Crystal	Space group	Functional	Result
tetragonal La2SnSb2Te2Se	No. 129	r2SCAN+rVV10	total magnetic moment per atom 0.00 μB/atom
trigonal Hf6Hg5C5	No. 164	r²SCAN	total magnetic moment per atom 0.00 μB/atom
rhombohedral RbFe(SeO3)2	No. 148	r2SCAN+U+rVV10	maximum atomic magnetic moment μ_max 4.04 μ_B; saturation magnetization 0.00 T; energy of the lowest non-ferromagnetic order relative to the ferromagnetic state -12 meV per magnetic atom
tetragonal CsRh6Al4Bi2	No. 123	r²SCAN	formation energy per atom -0.82 eV/atom